First-principles data

crystal	space group	theory	remark	E_f [eV atom⁻¹]
rhombohedral CdHgZn2S4	R3m	r2SCAN+rVV10	-	-0.75
rhombohedral Sr2SI2	R-3m	r2SCAN+D3(BJ)	-	-2.31
orthorhombic Sc2TiSe4	Cmmm	HSE06	doubtful: it includes the strain energy of another functional's geometry	-1.74
MgZr2Sn	P4/mmm	optB86b-vdW	-	-0.33
tetragonal AuH4WNS4	I-4	vdW-DF2	-	-0.49
CdHgSb4S8	C2/m	HSE06+D3(BJ)	-	-0.43
tetragonal RuNiCu4	P4/mmm	PBEsol	-	0.13
cubic NaSrZnBi	F-43m	HSE06	-	-0.47